Calculated properties

Formula	Space group	Theory	Result
Os2NBr8	C2/m, no. 12	r²SCAN+rVV10	occupation n_5d per Os atom 6.1; centroid of the occupied Os 5d PDOS (E_VBM = 0) -3.64 eV; occupation n_2p per N atom 3.5; centroid of the occupied N 2p PDOS (E_VBM = 0) -5.97 eV; occupation n_4p per Br atom 5.2; centroid of the occupied Br 4p PDOS (E_VBM = 0) -2.34 eV
β-Bi5O7I	-	r²SCAN+rVV10	occupation n_5p per I atom 5.5; centroid of the occupied I 5p PDOS (E_VBM = 0) -0.94 eV